Calculated properties

ordered AlAs0.5Sb0.5 (space group P3m1) (at 0.5 GPa) was studied in DFT-HSE06, where its calculated direct gap Eg,dir equals 0.995 eV.

NbNaS2 (space group P-6m2) was studied in PBEsol+DMFT, where its maximum long-time d-shell magnetic moment in the paramagnetic phase equals 0.000 μB and its largest instantaneous d-shell magnetic moment equals 1.657 μB.

IrTi7 (space group Pm-3) was studied in LAK, where its mean density of states in a window of roughly ±0.2 eV centred on EF equals 1.931 states/eV per atom.

Within MACE-MPA-0 (machine-learned potential), ordered Hf0.25Zr0.75TaN (space group I4mm) is found to have a volume per atom of 14.2 A^3/atom.

AlB4N4P (space group R3m) (+2.4% shear strain between [11-20] and [1-100]) was studied in DFT-r2SCAN, where its average nearest-neighbour interatomic distance equals 1.621 angstrom, its shortest bond length from Al to its first coordination sphere equals 1.776 angstrom and its maximum first-shell Al–neighbour separation r_max equals 1.889 angstrom.

Within vdW-DF2, PtMgBaO3 (space group C2/m) is found to have a volume per atom of 16.2 A^3/atom.

Within rMS-RPBEl, Nb4Ta2C3N3 (space group P3m1) is found to have a mean density of states in a window of roughly ±0.4 eV centred on EF of 0.381 states/eV per atom.

PbSi3CGe3 (space group Amm2) was studied in DFT-PBEsol, where its bulk modulus equals 75 GPa.

Fe3Zn (space group P-6m2) was studied in MACE-MPA-0 (machine-learned potential), where its stiffness matrix element C11 equals 91.72 GPa, its stiffness matrix element C12 equals 159.5 GPa, its stiffness matrix element C13 equals 48.33 GPa, its stiffness matrix element C33 equals 200.4 GPa and its stiffness matrix element C44 equals 25.16 GPa.

Within DFT-PBEsol, LaSbAs2O8 (space group I-4) is found to have a mean high-frequency relative permittivity of 5.148, a long-wavelength index of refraction (isotropic average) of 2.269 and a signed birefringence (nε − nω) of -0.025.

Within r2SCAN0, In5As4Sb (space group R3m) is found to have a calculated VBM–CBM gap of 0.69 eV.

Within DFT-r2SCAN, RuAs4 (space group P-1) is found to have an effective mass of electrons of 0.42 m_0.